Simulation summary

When a free-standing (001) slab of polar orthorhombic (Pca21) ZrO2 with 6 cation layers (polarization along c, 1 NH2⁻ adsorbed on the positive surface and 1 H⁺ on the negative surface per 27 Å² cell) is calculated with r²SCAN on r²SCAN+rVV10 geometries (remark: not checked against measurements; rough, as the bare film leaves this phase), the reaction energy ΔE per +/− charge pair deposited on the surfaces of the adsorbate-free slab, with NH3 as reactant (negative if downhill) is -0.066 eV. When a free-standing (112) film of 8 cation layers cut from tetragonal (P42/nmc) HfO2 (indexed on a 3.6 × 3.6 × 5.2 Å cell, with 1 × (O replaced by 2 Cl) on each face per 36 Å² cell) is calculated with r²SCAN+rVV10 (remark: not checked against measurements; the bare film is only metastable; it may have no barrier to the lower form; only metastable), the formation energy of the Cl-substituted slab from the clean slab and HCl with loss of H2O, per O replaced by 2 Cl (negative if favourable) is -3.004 eV and the ionisation energy change ΔIE from the bare film (bulk band-edge reference, two-face average) is 3.29 eV.